{"formula": "monoclinic fluorine (F)", "sg": "No. 12", "case": "at 1.5 GPa", "xc": "rVV10", "volume [A^3/atom]": 12.4}
{"formula": "triclinic AsNbP3Ta", "sg": "No. 1", "xc": "DFT-PBEsol", "computed band gap [eV]": 0.00}
{"formula": "orthorhombic scandium gallium aluminum nitride ScGaAl2N4", "sg": "No. 65", "case": "+1% biaxial strain in the (100) plane", "xc": "HSE06+BSE", "refractive index at 589 nm including excitonic effects": 2.603}
{"formula": "hexagonal As4Mg3P2Sr3", "sg": "No. 189", "xc": "DFT-r2SCAN", "E_f [eV/atom]": -0.91}
{"formula": "hexagonal yttrium gold aluminum germanide Y3AuAl3Ge2", "sg": "No. 189", "xc": "PET-MAD-S 1.6 (machine-learned potential)", "lowest optical-branch frequency at the BZ center (negative for an imaginary mode) [cm-1]": 74.34}
{"formula": "hexagonal indium gallium antimonide InGaSb", "sg": "No. 194", "xc": "rSCAN", "density of states within about 0.4 eV of the Fermi energy [states/eV per atom]": 0.356}
{"formula": "rhombohedral thallium indium disulfide (TlInS2)", "sg": "No. 160", "xc": "MGGAC", "electron effective mass [mₑ]": 0.33}
{"formula": "cubic intermetallic CaCu4Tl", "sg": "No. 216", "xc": "DFT-PBEsol", "E_f [eV/atom]": -0.11}